Simulation summary

Q: What does optB88-vdW give for the (001) surface plane of ZnAs2 (zinc diarsenide) in P2_1/c, monoclinic (3.9 Å thick)?
A: The ionization energy is 5.28 eV.